DFT results

We ran r2SCAN+D3(BJ) on C₁₀H₆Br₂AgI₄N₂ in P1̄ (remark: doubtful: a missing or small moment may come from starting with too little spin, or none) and found that its DOS near E_F (about ±0.4 eV) is 0.114 states/eV per atom.

When Cu2SnTe3 in Cc is calculated with LDA, the DOS near E_F (about ±0.4 eV) is 0.286 states/eV per atom.

We ran AM05 on Ba2CuNi3P8 in P-4m2 and found that its DOS near E_F (about ±0.4 eV) is 0.318 states/eV per atom.

We ran GGA-PBEsol on Al₁₂Rh₃Ir in Imm2 and found that its DOS near E_F (about ±0.4 eV) is 0.225 states/eV per atom.

When Ta7Cu6 in R-3m is calculated with rMGGAC, the DOS near E_F (about ±0.4 eV) is 0.741 states/eV per atom.

When NiSbO2 in C2221 (spins ferromagnetic) is calculated with v2-sregTM, the DOS near E_F (about ±0.4 eV) is 0.138 states/eV per atom, the spin polarisation near the Fermi level is -66.83 % and the largest on-site spin moment is 0.968 μB.

We ran r²SCAN on CrTi2Te4 in C2/m (spins up-up-down) and found that its DOS near E_F (about ±0.4 eV) is 0.631 states/eV per atom, its spin polarisation near the Fermi level is -2.03 % and its largest on-site spin moment is 3.623 μB.

We ran r²SCAN on Cr₅Ge₃C in P6₃/mcm (-1.2% [0001] uniaxial strain) and found that its DOS near E_F (about ±0.4 eV) is 0.655 states/eV per atom, its spin polarisation near the Fermi level is 22.77 % and its largest on-site spin moment is 2.223 μB.

When Al₂AuPd in C2/m is calculated with HSE, the DOS near E_F (about ±0.4 eV) is 0.279 states/eV per atom.

When SnNbTi₂ in P4₂/mmc is calculated with r²SCAN, the DOS near E_F (about ±0.4 eV) is 1.104 states/eV per atom, the spin polarisation near the Fermi level is 1.28 % and the largest on-site spin moment is 0.677 μB.

When Mn₂TaS₆ in C2/m (↑↓↑↓ spin stacking of (010) planes) is calculated with r2SCAN+D3(BJ), the DOS near E_F (about ±0.4 eV) is 0.366 states/eV per atom, the largest on-site spin moment is 3.256 μB and the E − E_FM (FM-initialized reference) is -13.29 meV per Mn atom.

We ran rVV10 on Ga2Ge3S3Te3 in R3m and found that its DOS near E_F (about ±0.4 eV) is 0.287 states/eV per atom.

We ran HISS+SOC on Ag₃Ca₂BaO₆ in C2/m and found that its DOS near E_F (about ±0.4 eV) is 0.121 states/eV per atom.

When Mo₅Ge₃ in I4/mcm (-0.75% [001] uniaxial strain) is calculated with GGA-PBEsol, the DOS near E_F (about ±0.4 eV) is 0.663 states/eV per atom, the E_strain is 0.794 meV per atom and the applied uniaxial stress (σ > 0 for tension) is -2.360 GPa.

When PdPt₂Fe₈Mn in Amm2 ([001]–[010] shear strain: +6.75%) is calculated with r²SCAN (remark: not the ground state; doubtful: the cells may differ in a second way, such as a distortion that only some of them made, so their differences needn't come from the stated change), the DOS near E_F (about ±0.4 eV) is 0.667 states/eV per atom.

When GeW₄Se₁₀ in P3̄m1 is calculated with r2SCAN+rVV10, the DOS near E_F (about ±0.4 eV) is 0.411 states/eV per atom.